Calculated properties

We ran RPBE//r2SCAN+rVV10 on the reaction O-H* + Nb(OEt)5 → O-Nb(OEt)4* + EtOH (first ligand exchange) on hydroxylated α-cristobalite SiO₂(101) (single silanols, 4.9 OH/nm²) (cell area 1.63 nm²) (remark: not checked against measurements) and found that its reactant E_ad (negative for exothermic adsorption) is 0.37 eV, its ΔE_rxn (separated reactants → separated products) is -0.02 eV, its ΔE_rxn (separated reactants → separated products, best site found) is 0.23 eV, its reaction energy from isolated reactants to adsorbed products (before desorption) is 0.02 eV and its desorption energy of the gas-phase product is -0.04 eV.